HSE06 gives MnFe₈Pt₃ (P2/m, #10) (remark: not the ground state; doubtful) a ΔE_f of -0.3 eV/atom.